DFT results

MgBiO3 (space group R3), Sc substituting for Mg (site 2 of 2), 1 in 8
functional: r2SCAN
lattice constant a: 5.565 Å
lattice constant c: 14.33 Å
mean distance from the doped site to its 6 nearest neighbours: 2.117 Å
change in volume per atom: 1.626 %

Pb4O2SBr2 (space group C2/m), sheet, 2 layers
functional: HLE16
electron affinity: 4.00 eV